According to PBEsol, interfacial diffusion of H at the Mo(110)/TiN(111) coincidence interface with N-terminated TiN (domain-matched at 14:13 surface unit cells, 0.8° twist, TiN carrying strains of 0.2% and -2.7%) (remark: the same calculation in r2SCAN missed its lab check; an idealized interface) has a migration barrier of the interstitial H (along [-111]) of 0.76 eV and a migration barrier of the interstitial H (along [1-12]) of 0.76 eV.
According to PBEsol, H diffusion along the Σ3 (112)[1-10] symmetric tilt grain boundary in fcc Al (remark: the same calculation in r2SCAN missed its lab check) has a migration barrier of the interstitial H (along [1-10]) of 0.04 eV and a migration barrier of the interstitial H (along [11-1]) of 0.19 eV.
At the RPBE level, H GB diffusion, Σ13 (510)[001] symmetric tilt boundary in bcc Mo (remark: the same calculation in r2SCAN missed its lab check) shows a migration barrier of the interstitial H (along [001]) of 0.32 eV and a migration barrier of the interstitial H (along [1-50]) of 1.13 eV.